| Compound | Symmetry | Case | Functional | Mean interatomic distance between platinum and its 11 nearest neighbouring atoms [Å] | Mean interatomic distance between gold and its 11 nearest neighbouring atoms [Å] |
|---|---|---|---|---|---|
| PtAuIn3 | P2/m | (1,1) superlattice | r2SCAN | 2.982 | 3.032 |